DFT results

[LDA] CuW3 (space group Pm-3m): average DOS within approximately ±0.2 eV of the Fermi level = 0.521 states/eV per atom, average Fermi velocity = 6.508 10⁵ m/s